crystal  symmetry  system  theory  remark  result
Ba2P2O7  C2/m  -  BEEF-vdW  without LO-TO splitting  highest zone-center phonon 1035 cm⁻¹
LaAgMgAl4 intermetallic  P4/mmm  -  HSE06  -  elastic constant C33 148.1 GPa; elastic constant C44 40.21 GPa; Poisson's ratio (Hill average) 0.224; longitudinal speed of sound in a polycrystal 5.420 km/s; transverse speed of sound in a polycrystal 3.233 km/s; elastic Debye temperature 384.2 K
Ca3Zn3BiAs2H3  R3  at the lattice parameters of Ca3Zn3BiSb2H3  r2SCAN  doubtful  static dielectric constant 28.1
Sr4Li3AgAs4 (strontium lithium silver arsenide)  Imm2  -  PBEsol  -  transverse speed of sound in a polycrystal 2.767 km/s; elastic Debye temperature 318.3 K